First-principles data

formula & space group & system & theory & remark & result & measured \\
\hline
In5As4Sb & I-4m2 & +2.4% uniaxial strain along [001], other dimensions held & HISS+SOC & - & calculated direct band gap 0.224 eV; strain-induced change in total energy 4.910 meV atom⁻¹; uniaxial stress σ (positive in tension) 2.175 GPa & - \\
ZrTiSnS$_6$ & P3m1, trigonal & [11$\bar{2}$0] axis strained uniaxially by -2% & mTASK & doubtful: the differences between the cells may be largely numerical noise or rounding & calculated direct band gap 1.155 eV & - \\
AgBGeO4 & I-4 & - & hybrid DFT (HSE06) & - & calculated direct band gap 4.407 eV & - \\
zinc-blende SiGe & F-43m & +1% uniaxial strain along [110], other dimensions held & hybrid DFT (HSE06) & - & calculated direct band gap 2.455 eV & - \\
In$_2$AlSb$_3$ & I$\bar{4}$m2, tetragonal & - & DFT (LDA) & - & calculated direct band gap 0.228 eV & - \\
Na$_2$AlGaS$_4$ & I$\bar{4}$, tetragonal & - & hybrid DFT (HSE06) & - & calculated direct band gap 4.281 eV & - \\
CdBi$_2$PbO$_6$ & R3, rhombohedral & - & DFT (r2SCAN) & - & calculated direct band gap 2.263 eV & - \\
RbAgPbF$_6$ & P312, trigonal & - & DFT (r2SCAN) & - & calculated direct band gap 1.593 eV & - \\
potassium auride (KAu) & Fm$\bar{3}$m, cubic & - & RS-DDH & - & calculated direct band gap 3.464 eV & - \\
CdScAsSe & R3m, rhombohedral & - & DFT-PBEsol & - & calculated direct band gap 1.846 eV & - \\
krypton (Kr) & Pm$\bar{3}$n, cubic & - & rVV10 & - & calculated direct band gap 6.454 eV & Kr (solid, Fm-3m): band gap = 11.7 eV (from Wannier series limit, n=2 and 3 lines, optical exciton series) \\
Co$_2$SbAsS$_2$ & P2$_1$, monoclinic & - & HISS & - & calculated direct band gap 2.189 eV & - \\
Ga3AlPAs3 & Pmm2 & -3% biaxial strain in the (001) plane & DD-r2SCANH & - & calculated direct band gap 2.137 eV & - \\
LiTiRhPb & F$\bar{4}$3m, cubic & - & DFT-PBEsol & - & calculated direct band gap 1.385 eV & - \\
TlScCl$_2$F$_4$ & C2/m, monoclinic & - & CAM-B3LYP & - & calculated direct band gap 6.504 eV & - \\
Na2CuAsS4 & I-42m & - & v2-sregTM & - & calculated direct band gap 0.943 eV & - \\